Calculated properties

[r2SCAN shifted to the HSE06 gap] Ba₂CuZn₂P₃ (barium copper zinc phosphide) (#194): computed excess of the optical onset over the energy gap = 1.31 eV, direct absorption edge (α = 10 μm⁻¹) = 2.19 eV, 589 nm absorption coefficient due to k-conserving transitions = 7.8 per μm, ideal solar cell efficiency η (thickness L = 0.5 μm, direct absorption) = 6.0 %
[DFT (r2SCAN)] LaCoSi₂ (lanthanum cobalt silicide) (#63): electric field gradient V_zz at La = 4.33 ×10²¹ V/m², La quadrupolar asymmetry parameter η_Q = 0.72, magnitude of the La quadrupole coupling constant = 21.6 MHz, maximum lanthanum nuclear quadrupole resonance (NQR) frequency = 4.37 MHz, electric field gradient V_zz at Co = 1.36 ×10²¹ V/m², Co quadrupolar asymmetry parameter η_Q = 0.96
[r2SCAN+rVV10] KHg2SnBr8 (P-1): m_dh* = 8.0 m_0, valence-band effective DOS at 300 K = 5.7e+20 cm⁻³, energy separation to the next valence band of the same spin = 1.45 eV
[r2SCAN+rVV10] C₁₂H₁₂N₂OS (#4): electric field gradient V_zz at O = 16.1 ×10²¹ V/m², O quadrupolar asymmetry parameter η_Q = 0.59, magnitude of the O quadrupole coupling constant = 9.96 MHz, maximum oxygen nuclear quadrupole resonance (NQR) frequency = 2.82 MHz, electric field gradient V_zz at S = 21.1 ×10²¹ V/m², S quadrupolar asymmetry parameter η_Q = 0.58
[r2SCAN+U] RbNb3VCl11 (Pnma): hole effective mass along [010] = 28 m_0, a-axis hole mass m_h,a = 34 m_0
[DFT (r2SCAN)] Ca₂Ir₃O₈ (calcium iridium oxide) (#12): bulk modulus divided by modulus of rigidity = 3.12, compressional wave velocity = 5.04 km/s, transverse sound velocity = 2.39 km/s, Debye velocity = 2.69 km/s, Debye temp. = 340 K, κ_min = 0.99 W/m-K
[r2SCAN+rVV10] Y₂ZnSb (yttrium zinc antimonide) (#38): ε_2 at 0.5 eV excluding the intraband (Drude) term = 49, ε_2 at 0.75 eV excluding the intraband (Drude) term = 25, ε_2 at 1 eV excluding the intraband (Drude) term = 14, ε_2 at 1.25 eV excluding the intraband (Drude) term = 11, ε_2 at 1.5 eV excluding the intraband (Drude) term = 7.8, ε_2 at 2 eV excluding the intraband (Drude) term = 11
[DFT (r2SCAN)] YHfRu₂ intermetallic (#225): real part of the relative permittivity at 633 nm = 0.83, imaginary part of the dielectric constant at a wavelength of 633 nm = 17
[r2SCAN+rVV10] SrBSe₃ (#14): m_e*[010] = 0.29 m_0, electron effective mass m_e* at 7° from a = 2.3 m_0, effective electron mass at 7° to the ab-plane normal = 7.2 m_0
[DFT (r2SCAN)] V₂IrN (vanadium iridium nitride) (#160): real part of the relative permittivity at 633 nm = 4.9, imaginary part of the dielectric constant at a wavelength of 633 nm = 38
[DFT (r2SCAN)] MnCo₅Pt₆ intermetallic (#10): magnetic moment = 1.4 Bohr magnetons per atom
[DFT (r2SCAN)] BiZn₂IrO₈ (bismuth zinc iridium oxide) (#65): computed bandgap = 0.0 eV
[r2SCAN+rVV10] C₁₈H₁₃N₃ (#2): hull distance = 213 meV per atom, atomization energy per atom = 5.35 eV atom⁻¹, mass density = 1.39 g/cm³
[DFT (r2SCAN)] HfPd₆Te (hafnium palladium telluride) (#123): ε_2 at 0.5 eV excluding the intraband (Drude) term = 56, ε_2 at 0.75 eV excluding the intraband (Drude) term = 32, ε_2 at 1 eV excluding the intraband (Drude) term = 22, ε_2 at 1.25 eV excluding the intraband (Drude) term = 23, ε_2 at 1.5 eV excluding the intraband (Drude) term = 18, ε_2 at 2 eV excluding the intraband (Drude) term = 21
[DFT (r2SCAN)] Li₂Ag(CO₃)₂ (#2): electric field gradient V_zz at C = 2.95 ×10²¹ V/m², C quadrupolar asymmetry parameter η_Q = 0.16
[DFT (r2SCAN)] LiSrSnN (lithium strontium tin nitride) (#107): Sr 4d partial density of states at the Fermi level per eV per Sr atom = 0.13, Sn 5s partial density of states at the Fermi level per eV per Sn atom = 0.043, Sn 5p partial density of states at the Fermi level per eV per Sn atom = 0.41, N 2p partial density of states at the Fermi level per eV per N atom = 0.18
[DFT (r2SCAN)] K₂Al₂H₂O₃ (#12): hole effective mass at 6° from [101̄] = 1.4 m_0, hole effective mass along [010] = 1.9 m_0, valence-band hole effective mass at an angle of 22° to the reciprocal axis c* = 1.9 m_0
[r2SCAN shifted to the HSE06 gap] KNd2CuS4 (Cmcm): RI (long-wavelength limit) = 2.38, clamped-ion dielectric permittivity ε(∞) = 5.67, index of refraction at 589 nm = 2.56, Δn (long-wavelength limit) = 0.146, Δn at 589 nm = 0.191, direct absorption edge (α = 1 μm⁻¹) = 2.33 eV
[r2SCAN+rVV10] Ba₂GaAsN (#11): bare Drude plasma energy = 2.33 eV, smallest principal Drude plasma energy ħω_p = 1.15 eV, lowest-energy plasmon = 11.10 eV, α_s (opaque sample) = 69 %, visible light transmittance of a 10 nm film = 55 %, width of the photon-energy range with hyperbolic dispersion = 0.35 eV
[DFT (r2SCAN)] MoCr3Ga2C2 (P3m1): average Bader charge of Mo = 0.81 e, average Bader charge of Cr = 1.04 e, average Bader charge of Ga = -0.40 e, average Bader charge of C = -1.56 e
[DFT (r2SCAN)] TlAlCr₂O₈ (thallium aluminum chromium oxide) (#12): splitting of the top two valence bands = 0.00 eV
[DFT (r2SCAN)] Ca₄Pt₂Ag intermetallic (#166): average volume per atom = 25 Å³/atom
[r2SCAN+U] Na₅Li₄Ti₅O₁₄ (sodium lithium titanium oxide) (#1): hull distance = 18 meV per atom, mass density = 3.55 g/cm³
[DFT (r2SCAN)] Na₃BiSiO₄(CO₃) (#11): average Bader charge of Na = 0.89 e, average Bader charge of Bi = 1.99 e, average Bader charge of Si = 3.29 e, average Bader charge of C = 2.33 e, average Bader charge of O = -1.47 e
[DFT (r2SCAN)] CaBiGaO₅ (calcium bismuth gallium oxide) (#15): mass density = 6.04 g/cm³
[DFT (r2SCAN)] CrFe₂Ni₆ intermetallic (#69): average Bader charge of Cr = 0.76 e, average Bader charge of Fe = 0.29 e, average Bader charge of Ni = -0.22 e
[DFT (r2SCAN)] LaPdCuGa (R3m): real part of the relative permittivity at 633 nm = -5.7, imaginary part of the dielectric constant at a wavelength of 633 nm = 11
[DFT (r2SCAN)] AgAu intermetallic (#51): ε_2 at 0.5 eV excluding the intraband (Drude) term = 57, ε_2 at 0.75 eV excluding the intraband (Drude) term = 36, ε_2 at 1 eV excluding the intraband (Drude) term = 18, ε_2 at 1.25 eV excluding the intraband (Drude) term = 7.7, ε_2 at 1.5 eV excluding the intraband (Drude) term = 5.1, ε_2 at 2 eV excluding the intraband (Drude) term = 2.6
[DFT (r2SCAN)] Ti5Mo4In (P4/mmm): optical reflectivity R at 450 nm = 52 %, optical reflectivity R at 550 nm = 51 %, optical reflectivity R at 633 nm = 54 %, optical reflectivity R at 650 nm = 55 %
[r2SCAN shifted to the HSE06 gap] NaLi₃SiO₄ (#88): direct absorption edge (α = 1 μm⁻¹) = 7.18 eV, computed excess of the optical onset over the energy gap = 0.71 eV, direct absorption edge (α = 10 μm⁻¹) = 7.58 eV, 589 nm absorption coefficient due to k-conserving transitions = 0.00 per μm, ideal solar cell efficiency η (thickness L = 0.5 μm, direct absorption) = 0.0 %
[hybrid DFT (HSE06)] Bi₂O(SeO₄)₂ (#2): computed smallest valence-to-conduction band separation at the same k-point = 4.57 eV, computed band gap in the presence of spin-orbit coupling = 4.06 eV, computed minimum vertical band gap in the presence of SOC = 4.07 eV
[DFT (r2SCAN)] MgHf₂ZrIr₄ intermetallic (#166): relative change in magnetic moment per unit volumetric strain, (dM/M)/(dV/V) = 4.08, K = 195 GPa